HISS run on B on Si's site with added H near the interface of pseudomorphic Si0.75Ge0.25 on Si(001), 7.5 Å into the Si from interface 1 (remark: one site in one model; one charge is only metastable; the passivant doesn't stay bonded at the defect; the same calculation in HSE06 missed its lab check) finished: transition level above valence band of Si0.75Ge0.25 (0/-1) = 2.09 eV, transition level above valence band of Si0.75Ge0.25 (0/-2) = 1.39 eV